LiSc2GaH2 (lithium scandium gallium hydride) (P6_3/mmc, no. 194); PBEsol; magnetic moment per atom 0.00 Bohr magnetons per atom
W2RuC (tungsten ruthenium carbide) (P-6m2, no. 187); r2SCAN; theoretical density 15.70 g cm⁻³; energy relative to competing phases 98 meV per atom; atomisation energy per atom 7.47 eV atom⁻¹; density of states at the Fermi level 0.30 per eV per atom
BaCoN (barium cobalt nitride) (Cmcm, no. 63); r2SCAN; maximum local moment m_max 1.40 μ_B; μ_0M_s 0.00 T; abs(P(EF)) 0.00 %; min(E_non-FM) − EFM -224.9 meV per magnetic atom
intermetallic MnAu5 (P-3m1, no. 164); r2SCAN; E(lowest collinear) − E(spin spiral) 0.0 meV per magnetic atom; spin-spiral rotation angle per unit length 0 ° per nm; angular deviation δθ from collinearity for the nearest twisted spin pair in the magnetic spiral 0.00 degrees